## bare GaAs(110), surface Ga atom (bonded to 3 As, and to Cl and Hf of the adsorbate; 0.6 Å below the adsorbate-free surface's top heavy atom) beside intact adsorbed HfCl4, coverage 0.74 per nm²
HSE06 ΔSCF on r²SCAN+rVV10 geometries results
remark: its lab check passed, but had no case like this
Ga 2p3/2 core-level shift with respect to the substrate line: 0.28 eV

## SiH4 adsorbed on amorphous Si3N4 with 4.3 NH2 and 4.3 NH per nm², not dissociated, surface concentration 0.86E14 cm-2
CCSD(T)-corrected RPA+rSE//r²SCAN+rVV10 results
remark: not checked against measurements; one small patch, and a learned potential made the glass; the surface is metastable, as it has a lower form
binding energy to the surface (negative if bound): -0.32 eV

## Hf(NH2)I(ads) on HfN(100) with Hf/N termination
rev-vdW-DF2 results
remark: the program warned about an electronic state
Bader charge on the adsorbate (net): -0.27 e
ΔWF on adsorption, 1.03 nm² per adsorbate: 0.23 eV
highest-frequency harmonic mode of the adsorbate: 3394 cm-1

## (11-20)-plane 180° domain wall of wz-BeO, armchair-type inversion domain boundary (IDB)
r²SCAN+rVV10 results
remark: this method missed its lab check
domain-wall expansion (wall-normal): 3 pm

## gaseous Al(iBu)2, name: diisobutylaluminium
ωB97M-V without VV10//ωB97X-D3(BJ) results
remark: not checked against measurements
electronic contribution to the mean static polarizability: 21.5 Å^3

## amorphous In-Ga-Zn-O (In:Ga:Zn = 3:1:2), In atom (bonded to 5 O at 2.04 to 2.18 Å), pristine, quenched model 5
r²SCAN with semicore states results
remark: such values missed their lab check, which had only other elements; a learned potential made the glass
C_Q (e²qQ/h) of ¹¹⁵In: -200 MHz

## SiF3N(CH3)2* on Si-terminated NiSi2(111)
rev-vdW-DF2 results
ΔE_ZPE upon adsorption: 0.02 eV
Bader charge on the adsorbate (net): -0.02 e
ΔWF on adsorption, 1.15 nm² per adsorbate: -0.29 eV
highest-frequency harmonic mode of the adsorbate: 3020 cm-1

## amorphous SrTiO3, reaction Ti-O + H2O → Ti-OH + H-O of one molecule with one Ti-O bond, at the bond with the lowest transition state found
r²SCAN on r²SCAN+rVV10 geometries results
remark: barely checked against measurements; a learned potential made the glass; probably about 0.2 eV too low, to judge by coupled cluster on molecules; the search is unsure in glasses with a metal; the molecule may have easier ways to react; the attacked bond doesn't fully break; a higher saddle may lie on the way; includes the molecule's move from another atom, where it may react more easily
reaction barrier measured from the molecule's most stable state beside the bond: 0.29 eV

## amorphous In-Ga-Zn-O (In:Ga:Zn = 1:1:2), O atom (bonded to 1 Ga and 2 Zn at 1.87 to 1.90 Å), pristine, quenched model 6
HSE06 on r²SCAN geometries results
remark: such values missed their lab check; a learned potential made the glass
nuclear quadrupole coupling constant C_Q of ¹⁷O: 4.81 MHz

## AlN(0001) fully covered by NH2 and NH3 in a 3:1 ratio, one per top Al site, reaction N-H* + MoOCl4 → N-MoOCl3* + HCl, 1.00 nm² supercell
optB88-vdW//r²SCAN+rVV10 results
remark: not checked against measurements; other bonds change too; the adsorbed by-product has given its proton to another atom; the polar slab has an unscreened field
reaction energy from the separated reactants to the adsorbed products: -1.14 eV
byproduct desorption energy, E_des: 0.47 eV

## gaseous SiO, name: silicon monoxide
PBE0-D3(BJ)//ωB97X-D3(BJ) results
remark: not checked against measurements; more diffuse functions might bind the anion more
adiabatic EA: 0.25 eV
anion vertical detachment energy: 0.30 eV

## electron-attachment-induced cleavage of vapor-phase MoSCl3 into neutral MoCl3 and the atomic sulfur anion
r²SCAN-D4//ωB97X-D3(BJ) results
remark: not checked against measurements
Eth (thermochemical, 0 K): 2.20 eV

## amorphous HfSiO4, one H2O molecule, at one cell's bottleneck, centred 1.37 Å from the nearest atom of the undisturbed glass, closest contact H to O 1.70 Å
r²SCAN+rVV10 results
remark: not checked against measurements; a learned potential made the glass; bonds of the glass change; for the intact gas, which may also react with the glass; the barrier is only a lower bound for its path
percolation barrier for permeation through the glass, measured from the free gas: 0.32 eV
migration barrier from the lowest-energy site to the highest saddle point on the most favorable path through the glass: 1.59 eV
zero-point vibrational energy correction to the permeation barrier height: 0.12 eV

## decomposition of adsorbed Al(Me-amd)(CH3)2 to surface-bound Al(Me-amd)(CH3) and CH3 fragments over Al/Sc-terminated Al3Sc(111), Me-amd: N,N'-dimethylacetamidinate
harmonic transition-state theory on optB88-vdW//rev-vdW-DF2 results
remark: the same calculation in rev-vdW-DF2 missed its lab check on barriers
lg(k_fwd/s⁻¹) at 200 °C: 7.8
lg(k_fwd/s⁻¹) at 300 °C: 8.9
lg(k_fwd/s⁻¹) at 400 °C: 9.6
log10 of the reverse reaction rate per site in s⁻¹ at unit coverages and 300 °C: 5.8
log10 of the reaction probability per gas-surface collision at 300 °C: -0.5

## short-circuited NbN(111)/wz-ZnO(0001)/NbN(111) heterostructure with each electrode terminated by its N plane, 8 cation layers thick, rock-salt NbN strained to match the film, abrupt interfaces, single domain
PBEsol on r²SCAN+rVV10 geometries results
remark: the same calculation in HSE06 missed its lab check; an electrode reconstructed; sensitive to the k-mesh; carriers spilled into the film in r2SCAN+rVV10, so barriers and fields reflect a pinned band edge, not the interface
electron barrier Φe at the interface with negative bound polarization charge: -0.79 eV
φBn at the interface where P points from the film into the electrode: -0.28 eV
EF − EV at the interface that the polarisation points away from: 1.50 eV
hole Schottky barrier height with polarization pointing toward the interface: 0.99 eV

## bare W(110) slab, tetrakis(tert-butoxo)hafnium adsorbed on a full inhibitor layer of pyridine (bound by pyridine → C5H4N* + ½ H2; 4.7 per nm²), 1.48 nm² supercell
transition-state theory on rev-vdW-DF2//r²SCAN+rVV10 results
remark: not checked against measurements; with estimated vibrations
log10 of the rate coefficient for molecular desorption in s⁻¹ at 150 °C: 12.8

## orthorhombic Ni1 Sc1 Si3 (Cmmm), r²SCAN meta-GGA geometry, axes labelled b, a, c from longest to shortest
HSE06 hybrid DFT results
resistivity–mean free path product for transport along a, constant-λ approximation: 14.2 ×10⁻¹⁶ Ω m²
ρλ along the b axis at constant λ: 49.5 ×10⁻¹⁶ Ω m²
product of bulk resistivity and electron mean free path for current along c, with constant mean free path: 15.0 ×10⁻¹⁶ Ω m²
resistivity scaling figure of merit ρλ (constant-λ approximation, from orientation-averaged σ): 19.1 ×10⁻¹⁶ Ω m²

## pre-reactive complex of MoOF4 and CH3OH in their gas-phase addition to form Mo(CH3O)(OH)F4, spin singlet
PBE0-D3(BJ)//ωB97X-D3(BJ) results
remark: not checked against measurements
298 K enthalpy referenced to the isolated reactants: -26.7 kJ mol⁻¹

## cyclo[CCHCHCHCH]* → cyclo[CCCHCHCH]* + H* on Ru(10-11)
optB88-vdW//rev-vdW-DF2 results
remark: the same calculation in rev-vdW-DF2 missed its lab check
activation energy from the adsorbed reactant: 0.62 eV

## 180° ferroelectric domain wall parallel to (010) in the polar orthorhombic (Pca2_1) phase of ZrO2, -1% biaxial strain across the polar axis, wall with polar layers in register and the tetragonal pattern reversed (locally Pbca)
HSE06 on r²SCAN+rVV10 geometries results
remark: not checked against measurements
domain wall formation energy per unit area: -22 mJ/m²
collective domain-wall motion barrier (one step, O crossing the cation plane): 207.0 mJ/m²

## MnP-type nickel monosilicide (Pnma), silicon antisite on the nickel site
DFT (PBEsol) results
remark: not checked against measurements
relaxation volume ΔV_rel: 5.1 Å^3
slope of the defect formation energy versus biaxial strain in the (001) plane (tensile positive): -116 meV/%
slope of defect formation energy vs. axial tensile strain, uniaxial stress in the [100] direction: 23 meV/%

## La substituting for Hf paired with an O vacancy at the 180° domain wall on (100) in polar orthorhombic (Pca2₁) Hf0.5Zr0.5O2, tetragonal pattern preserved, polar layers aligned, layered cation ordering along c, charge state +1, defect at (0, 0, 0) and (0.25, -0.25, -0.25) in the nonpolar parent cell, 3-fold coordinated O site, one defect per 51 Å² of wall area
LDA on r²SCAN+rVV10 geometries results
remark: not checked against measurements; the wall slides freely from some places; the fixed cell favours places midway through a step; the wall is held partway through a step, so it depends on the defects' spacing; uncorrected for its images' field, which can attract the wall
defect binding energy at the domain wall, where positive values favor binding: 0.370 eV

## dissociation of adsorbed AlCl2 into adsorbed AlCl and Cl on Mo(110)
r²SCAN+rVV10//rev-vdW-DF2 results
remark: this method puts whole depositions too far uphill
reaction energy at infinite separation of the adsorbed species: -0.74 eV

## ZrO2 + 3.12 at.% Sr (cation basis), orthorhombic Pbca, antipolar, with 1.56% of O sites empty to balance the dopant charge, on a (001) polar-phase template at -1% epitaxial strain, in its own energetically favored orientation, one Zr31SrO63 quasirandom configuration
r2SCAN meta-GGA results
remark: not checked against measurements
short lattice constant of the pseudocubic cell: 5.027 angstrom
intermediate pseudocubic lattice parameter: 5.147 angstrom
longest edge of the pseudocubic cell: 5.244 angstrom

## clean (11-20) surface of AlN, reaction Zn (adatom) + Al (top layer) → Zn (top layer) + Al (adatom) (incorporation of an adatom), 1.07 nm² surface cell
r²SCAN+rVV10 results
Bader charge of the Zn atom (as an adatom): -0.05 e
Bader charge of the Zn atom (in the top layer): 1.02 e

## a-Al2O3-coated a-InGaZnO4, Al atom (bonded to 6 O at 1.88 to 2.20 Å; 0.6 Å into the amorphous Al2O3 from the interface) in a stack
r²SCAN ΔSCF on HSE06 geometries results
remark: atoms' shifts narrowly missed their lab check; one small model of the interface; the frozen core made Al's shifts 12% off in test molecules
Al 2p BE shift (reference: mean peak position inside the amorphous Al2O3 film): 0.47 eV

## cadmium–barium neutral-atom pair in isolation, lowest-energy state found, classical scattering from the repulsive branch, as a function of c.m. collision energy
scalar-relativistic LDA results
remark: not checked against measurements
σMT(E = 100 eV): 5.61 Å²
σMT(E = 300 eV): 3.59 Å²
σMT(E = 1000 eV): 2.06 Å²
σMT(E = 3000 eV): 1.11 Å²

## CHF2⁺ formation from an isolated CHF2CHF2 molecule (e⁻ + CHF2CHF2 → CHF2 + CHF2⁺ + 2e⁻), parent molecule: 1,1,2,2-tetrafluoroethane
B2GP-PLYP-D3(BJ)//ωB97X-D3(BJ) results
remark: this method's mean absolute error is over its lab check's limit
Eth (thermochemical, 0 K): 12.58 eV

## reaction 4 Al(CH3)3(g) + RhCl3(g) → RhAl(s) + 3 Al(CH3)2Cl(g) + 6 CH3(g)
optB88-vdW//rev-vdW-DF2 results
remark: this method missed its lab check, putting depositions too far uphill
reaction energy (electronic): 2.37 eV
reaction Gibbs energy at 200 °C with all gaseous species at partial pressures of 1 bar: -0.49 eV
reaction Gibbs energy at 300 °C with all gaseous species at partial pressures of 1 bar: -0.99 eV
reaction Gibbs energy at 400 °C with all gaseous species at partial pressures of 1 bar: -1.48 eV

## Si3Ge (P-4m2) with Al on 2.08% of the Ge sites (2.5×10²⁰ cm⁻³), ordered alloy, periodic array of neutral dopants, at the undoped r2SCAN lattice, no spin-orbit coupling
TASK on r²SCAN geometries results
remark: not checked against measurements
valence band maximum relative to the Fermi level in the undoped crystal with the same hole density and a uniform neutralising background: 0.164 eV

## the gas-phase dissociative ionization e⁻ + Ir(MeCp)(CO)2 → Ir(CO)2⁺ + MeCp + 2 e⁻
PBE0-D3(BJ)//ωB97X-D3(BJ) results
remark: not checked against measurements; a ground state's spin is unsure
Eth (thermochemical, 0 K): 12.55 eV

## gaseous Cu(Me-amd), 10 Pa in 100 Pa of N2, Me-amd: N,N'-dimethylacetamidinate
r²SCAN-D4//PBE0-D3(BJ) results
remark: not checked against measurements
log₁₀ of the equilibrium monomer fraction on a formula-unit basis at 100 °C: -24.7
log₁₀ of the equilibrium monomer fraction on a formula-unit basis at 200 °C: -17.8
log₁₀ of the equilibrium monomer fraction on a formula-unit basis at 300 °C: -13.4
log₁₀ of the equilibrium monomer fraction on a formula-unit basis at 400 °C: -10.3